hydroxylated α-quartz SiO2(0001) (9.7 geminal silanols/nm²), etch step (*O)2SiF2 + HCl(g) + H2O(g) → (*O)SiClF2 + *OH + H2O(g) (HCl breaking the Si-O back bond, with H2O as the proton's relay), cell area 1.44 nm² by r²SCAN+rVV10 (remark: not checked against measurements; a proton is already shared or passed in the adsorbed state) -> coadsorption energy E_coads of both reactant molecules (negative = bound) -1.24 eV
β-Si3N4(0001) with 6.0 × 10^14 cm⁻² NH2 and 6.0 × 10^14 cm⁻² NH, etch step (*N)SiF3 + HCl(g) + H2O(g) → *NH + H2O(g) + SiClF3(g) (HCl breaking the last Si-N back bond, with H2O as the proton's relay; once the site has reacted with 2 HF; the site also has a dative bond), 1.50 nm² supercell by RPBE//r²SCAN+rVV10 (remark: not checked against measurements; a proton is already shared or passed in the adsorbed state; the reference surface relaxed to a lower form) -> coadsorption energy of the two molecules before reaction (negative = bound) -0.65 eV